Simulation summary

[HSE06-D3(BJ)//r2SCAN+rVV10] α-cristobalite SiO2(101) with a single-silanol density of 4.9 nm⁻², reaction O-TaCl2(OH)2* + H2O → O-TaCl(OH)3* + HCl (co-reactant's ligand exchange; following O-H* + TaCl5 → O-TaCl4* + HCl and then O-TaCl4* + H2O → O-TaCl3(OH)* + HCl and then O-TaCl3(OH)* + H2O → O-TaCl2(OH)2* + HCl; the grafted Ta is bonded to one O and one OH of the surface), periodic cell with a 1.63 nm² cross section: calculated gap of the thin slab with its surface states (before the step) = 5.36 eV, highest occupied level of the slab (before the step, relative to vacuum) = -8.53 eV, lowest unoccupied level of the slab (before the step, relative to vacuum) = -3.17 eV, calculated gap of the thin slab with its surface states (after the step, with any gaseous product gone) = 5.73 eV, highest occupied level of the slab (after the step, with any gaseous product gone, relative to vacuum) = -8.33 eV, lowest unoccupied level of the slab (after the step, with any gaseous product gone, relative to vacuum) = -2.60 eV
[HSE06-D3(BJ)//r2SCAN+rVV10] H-covered Si(001)-2×1, reaction CH3(g) + H* → CH4(g) (abstraction by a radical) at a surface Si atom, 2.36 nm² cell (remark: its k-points omit Γ, so the gap may be too wide): calculated gap of the thin slab with its surface states (before the step) = 2.41 eV, highest occupied level of the slab (before the step, relative to vacuum) = -5.62 eV, lowest unoccupied level of the slab (before the step, relative to vacuum) = -3.21 eV, calculated gap of the thin slab with its surface states (at the transition state) = 2.31 eV, calculated gap of the thin slab with its surface states (after the step, with any gaseous product gone) = 1.57 eV, highest occupied level of the slab (after the step, with any gaseous product gone, relative to vacuum) = -5.33 eV